When chalcopyrite LiGaSe2 is calculated with HSEsol, the formation energy per atom is -1.04 eV atom⁻¹.

We ran r2SCAN meta-GGA on K2NiF4-type K2FeF4 and found that its formation energy per atom is -2.77 eV atom⁻¹.

We ran r2SCAN meta-GGA on Mn2CH2 [P-3m1] and found that its formation energy per atom is 0.02 eV atom⁻¹.

When TiRuTe [No. 216] is calculated with r2SCAN meta-GGA, the formation energy per atom is -0.69 eV atom⁻¹.

When Hg6PtCl4 [No. 12] is calculated with r2SCAN+rVV10, the formation energy per atom is -0.49 eV atom⁻¹.

We ran DFT (PBE) on U5Ru6Ge6 [No. 229] and found that its formation energy per atom is -0.31 eV atom⁻¹.

When PbThO3 [No. 129] is calculated with HSE06 hybrid DFT, the formation energy per atom is -2.82 eV atom⁻¹.

When Lu2Sn2O7 [No. 227] is calculated with HSE06 hybrid DFT, the formation energy per atom is -2.61 eV atom⁻¹.

When ordered PdBr0.5Cl1.5 [No. 2] is calculated with r2SCAN+rVV10, the formation energy per atom is -0.59 eV atom⁻¹.

When α-PdCl2 [Pnnm] is calculated with r2SCAN+rVV10, the formation energy per atom is -0.68 eV atom⁻¹. Experiment gives it a formation enthalpy of -163 kJ/mol (orthorhombic).

When AgInGeS4 [No. 82] is calculated with r2SCAN+rVV10, the formation energy per atom is -0.49 eV atom⁻¹.

We ran r2SCAN meta-GGA on NaFeN [P4/nmm] and found that its formation energy per atom is 0.01 eV atom⁻¹.

When (C4H6N2)Br2 [No. 12] is calculated with r2SCAN+D4, the formation energy per atom is -0.14 eV atom⁻¹.

We ran r2SCAN+U on Y3Mn2As2F7 [No. 44] and found that its formation energy per atom is -3.14 eV atom⁻¹.

We ran r2SCAN meta-GGA on BeSnGeO4 [No. 8] and found that its formation energy per atom is -1.97 eV atom⁻¹.

We ran DFT (PBE) on LiBa2AlSi2 [No. 115] and found that its formation energy per atom is -0.39 eV atom⁻¹.

We ran r2SCAN+U on Li5V3O8 [C2/c] and found that its formation energy per atom is -2.46 eV atom⁻¹.

We ran r2SCAN+U on Na2VF4 [No. 55] and found that its formation energy per atom is -3.00 eV atom⁻¹.

When Ca2Ni3Ge2Si2 [No. 63] is calculated with r2SCAN meta-GGA, the formation energy per atom is -0.60 eV atom⁻¹.

We ran HSE06 hybrid DFT on LiBaNbO4 [No. 82] and found that its formation energy per atom is -2.79 eV atom⁻¹.

When YThTeBr5 [No. 6] is calculated with r2SCAN+rVV10, the formation energy per atom is -1.89 eV atom⁻¹.

When Rb2TiSb2S6 [No. 147] is calculated with r2SCAN+rVV10, the formation energy per atom is -1.03 eV atom⁻¹.

We ran r2SCAN meta-GGA on BiRhTe [P213] and found that its formation energy per atom is -0.42 eV atom⁻¹.

We ran r2SCAN+rVV10 on MoTcCl7 [C2/m] and found that its formation energy per atom is -1.12 eV atom⁻¹.

We ran r2SCAN meta-GGA on Na5NiO2S [No. 123] and found that its formation energy per atom is -1.24 eV atom⁻¹.

When Bi2ZnTiO6 [No. 6] is calculated with HSE06+D3, the formation energy per atom is -1.84 eV atom⁻¹.

We ran r2SCAN+rVV10 on KTaSe3 [No. 36] and found that its formation energy per atom is -1.09 eV atom⁻¹.

We ran DFT (PBE) on CsNaSe [No. 194] and found that its formation energy per atom is -1.05 eV atom⁻¹.

When LiBaPO4 [No. 159] is calculated with r2SCAN meta-GGA, the formation energy per atom is -2.93 eV atom⁻¹.

When RbKFe2O4 [No. 82] is calculated with r2SCAN meta-GGA, the formation energy per atom is -1.79 eV atom⁻¹.

We ran r2SCAN meta-GGA on Sr2CoTaO6 [Fm-3m] and found that its formation energy per atom is -2.83 eV atom⁻¹.

We ran r2SCAN meta-GGA on Gd2Pd2Cd [No. 127] and found that its formation energy per atom is -0.77 eV atom⁻¹.